First-principles data

Within SevenNet-0 (machine-learned potential), MnFeCo<sub>2</sub>Ni (Fmm2) (remark: doubtful: it relaxed to a cell whose proportions differ from the given one's by over 8%) is found to have a wavenumber of the lowest-lying optical phonon at the Brillouin zone centre (negative if imaginary) of -100.8 cm^-1.